{"formula": "D022 Al3V", "sg": "I4/mmm", "case": "-1.6% uniaxial strain along [110]", "xc": "DFT-PBEsol", "mean Fermi velocity ⟨vF⟩ [10⁵ m/s]": 2.165, "strain energy [meV/atom]": 3.613, "uniaxial tensile stress (negative in compression) [GPa]": -5.157}